First-principles data

the Ni-Cu-Sn compound NiCuSn2 [P-3m1] was studied in phonons alone in r2SCAN, at 300 K, where its mean free path of conduction electrons at room temperature with the r2SCAN meta-GGA equals 14.9 nm.
Within a learned potential, on a structure that the potential relaxed and DFT didn't, ZnBeB2O5 [P21/c] is found to have a volume after relaxation with a machine-learning interatomic potential instead of DFT of 9.80 Å³ per atom, a ΔE_f with both energy and relaxation from an ML potential instead of DFT of -2.612 eV atom⁻¹ and a MLP-predicted formation energy with respect to competing phases for a structure relaxed by the MLP only, without DFT of 45 meV/atom.
Within r2SCAN, RbScO2 (rubidium scandium oxide) [P63/mmc] is found to have an optical permittivity ε_opt of 3.76, a lowest zone-center optical phonon frequency of 70 cm⁻¹ and a maximum phonon frequency ω_max at Γ (with NAC) of 601 cm⁻¹.
Cu2Hg2AsI3 [P-4m2] was studied in a calculation of effective masses (r2SCAN on HSE06's structure, without spin-orbit coupling), where its average hole effective mass equals 1.18 m0, its electron DOS mass equals 0.05 m0, its minimum directional electron effective mass equals 0.06 m0, its heaviest principal electron mass equals 0.07 m0, its energy separation to the next conduction band at the CBM equals 2.26 eV and its valence-band DOS effective mass equals 1.68 m0.